clean Ru(0001), RuO4 adsorbed on a full inhibitor layer of (dimethylamino)trimethylsilane (bound by SiMe3(NMe2) → SiC5H14N* + ½ H2; 1.9 per nm²), less one molecule per cell,, A = 1.57 nm², P = 10 Pa by transition-state theory on rev-vdW-DF2//r²SCAN+rVV10 (remark: not checked against measurements; with estimated vibrations) → log10 of the equilibrium fractional coverage by the intact molecule, ignoring reactions (250 °C) 0.0
reaction Sc(cyclo[CCHCHCHCH])(Me-amd)(Cp)* → Sc(Me-amd)(Cp)* + cyclo[CCHCHCHCH]* on Al/Sc-terminated Al3Sc(111), Me-amd: N,N'-dimethylacetamidinate by optB88-vdW//rev-vdW-DF2 (remark: the same calculation in rev-vdW-DF2 missed its lab check) → activation barrier from the adsorbed reactant 0.53 eV
Si, Pd on a lattice site, minimum-energy configuration at every charge state by DD-r²SCAN → isotropic principal value of the elastic dipole (positive if it expands the crystal) (charge +2, Fermi level at the valence band top) -0.3 eV
amorphous SiO2 with 4.1 OH/nm², (3-aminopropyl)triethoxysilane adsorbed, 1.45 nm² supercell by r²SCAN+rVV10 (remark: one patch of a glass that a learned potential made; the slab has a lower form) → shortest distance from the molecule's O to the surface's H 1.65 Å, elongation of the molecule's most stretched Si-O bond on adsorption 6 %, net Bader charge of the adsorbed molecule 0.10 e
polar Pca2₁ phase of Hf0.5Zr0.5O2 with 3.12 cat.% Ca and compensating vacancies on 1.56% of O sites, Zr16Hf15CaO63 SQS supercell, one configuration, matched to the polar phase's (001) plane at +3% biaxial strain, own lowest-energy orientation by r²SCAN+rVV10 → effective coordination number of O 3.3, mean bond length of O 2.146 Å
gas-phase reaction HN(CH3)2 + Si(NH2)4 → NH3 + Si(NH2)3(N(CH3)2), second reactant: a molecular model of an amino group; surface modeled: silicon nitride by PW6B95-D3(BJ)//ωB97X-D3(BJ) (remark: not checked against measurements; part of the path wasn't followed, so the barrier may be higher) → activation enthalpy at 298 K (from separated reactants, singlet path) 103.3 kJ/mol
reaction EtCpH* → (EtCp)* + H* on Ni/Si-terminated NiSi(010) (axes b < a < c), EtCpH: 1-ethylcyclopentadiene by harmonic transition-state theory on r²SCAN+rVV10//rev-vdW-DF2 (remark: the same calculation in rev-vdW-DF2 missed its lab check on barriers) → log10 of the forward rate constant in s⁻¹ (200 °C) 4.3, log10 of the forward rate constant in s⁻¹ (300 °C) 5.9, log10 of the forward rate constant in s⁻¹ (400 °C) 7.1, log10 of the backward rate constant in s⁻¹ (300 °C, per site at unit coverages) 4.8, log10 of the reaction probability per collision from the gas (300 °C) 0.0
product complex of the gas-phase reaction Si(CH3)3(NHSi(CH3)3) + HOSiH2OSiH2OH → Si(CH3)3(OSiH2OSiH2OH) + Si(CH3)3(NH2), singlet; second reactant: a molecular model of a pair of neighbouring silanols; surface modeled: silica by ωB97X-D3(BJ) → H-N distance (bond that the reaction forms) 1.02 Å, H-N Mayer bond order (bond that the reaction forms) 0.93